{"compound": "Ta8Co", "space_group": "I4/mmm, no. 139", "system": "biaxial ε_∥ = -2%, (001) plane", "method": "r2SCAN", "atomic volume [A^3/atom]": 16.8}
{"compound": "TiWCo5IrAl4", "space_group": "Pmmm, no. 47", "method": "optPBE-vdW", "remark": "doubtful: it includes the strain energy of another functional's geometry", "formation energy per atom [eV/atom]": -0.42}